First-principles data

DFT-r2SCAN predicts that the recoil ejection of Si from the surface of bare Si(111), with adatoms and rest atoms (2×2) (kick along the outward normal to the Si atom, which has 3 Si-Si bonds to the surface and lies 0.70 Å below the highest atom, 1.54 nm² cell at 0 K) (remark: this method missed its lab check on differences between elements' cohesive energies) has an E_removal (neutral Si to infinite separation, unrelaxed) of 6.54 eV.